Compound, Symmetry, Theory, Remark, Formation energy [eV per atom]
PrTiO2S, No. 123, DFT (PBE), not the ground state, -2.53
AuMnP, P-62m, MACE-MPA-0 (machine-learned potential), -, 0.06
NiCuSnBi, No. 25, DFT (PBEsol), doubtful: it includes the strain energy of another functional's geometry, -0.06
Li3PTe4, No. 121, DFT (PBE), -, -0.48